DFT results

Within ωB97M-V//ωB97X-D3(BJ), the gas-phase reaction Cu(iPr-amd) + CH3 → Cu(CH3CH(CH3)NC(CH2)NCH(CH3)CH3) + CH4 (iPr-amd: N,N'-diisopropylacetamidinate) (remark: this method missed its lab check on transition metals' reaction enthalpies) is found to have a reaction Gibbs energy Δ_rG at 300 °C and 1 bar of -29.2 kJ mol⁻¹ and a reaction Gibbs energy Δ_rG at 400 °C and 1 bar of -28.2 kJ mol⁻¹.